Calculations on a neutral Ge vacancy defect (site 2 of 7) in SiGe (space group P1, triclinic) (28-atom cell, Ge-rich) with HSE06 (remark: doubtful: it includes the strain energy of another functional's geometry) yield a formation energy E_f of 3.69 eV.

As measured, undoped SrSnO3 (orthorhombic perovskite, Pnma) has a band gap of 4.27 eV (indirect). With HSE06, we obtain for Si incorporated on the Sn sublattice in SrSnO₃ (space group R3̄c, rhombohedral) (1 in 8) a calculated maximum gap around the Fermi energy of 3.375 eV and a calculated energy gap between occupied and unoccupied states of 3.375 eV.

Calculations on a (010)-oriented surface of BaRu₂O₆ (space group Pbam, orthorhombic) (10.1 Å film) with r²SCAN yield an E_surf of 1.17 J m⁻².

With r²SCAN, we obtain for Ge incorporated on the Al sublattice in InAl₂ (space group P3̄m1, trigonal) (1 in 18) (remark: doubtful: the k-mesh, or the interpolation on it, may be too coarse) an a-axis length of 3.108 Å, a lattice parameter c of 7.063 Å, a mean distance between the dopant and its 12 nearest neighbours of 3.084 Å and a change in average atomic volume of 1.378 %.

Calculations on Y₂Pd₄Sn (space group R3̄m, rhombohedral) with r²SCAN yield an average volume per atom of 20.1 Å³/atom.

With HSE06, we obtain for Hf₂Zr₂FeNiAs₂ (space group Pm, monoclinic) a DOS near EF (about ±0.4 eV) of 0.514 states/eV per atom.

With r²SCAN, we obtain for Mg₂La₄IrRh₅Ga₈ (space group Fmm2, orthorhombic) (remark: doubtful: the cells may differ in a second way, such as a distortion that only some of them made, so their differences needn't come from the stated change) a DOS near EF (about ±0.4 eV) of 0.664 states/eV per atom.

Calculations on an isolated sheet of TiAsS₄ (space group P2/m, monoclinic) (1 layer) with HSE06+D3(BJ) (remark: doubtful: it includes the strain energy of another functional's geometry) yield an E_f of -0.66 eV per atom.

With HSE06, we obtain for a (0001) film of MnIr2Al4 (about 13 Å thick (on the ordered crystal's own axes), with In for the outermost Al) a magnetic moment of 0.49 μ_B/atom.

Calculations on neutral Cd on the Te site (next to 4 Cd) in Cd₃ZnSe₂Te₂ (space group Pmm2, orthorhombic) (32-atom cell, from the pure elements) with HSE06 yield a formation energy E_f of 2.90 eV.

Calculations on NpCuPO (space group P4/nmm, tetragonal) with PBEsol yield an E_f of -1.50 eV per atom.

Calculations on Sc8Sn3Bi (space group I4mm) with GAM (remark: doubtful: it includes the strain energy of another functional's geometry) yield a Sc₂Sn–Sc₂Bi mixing energy (P4/nmm endmembers as reference) of -8.080 meV/atom.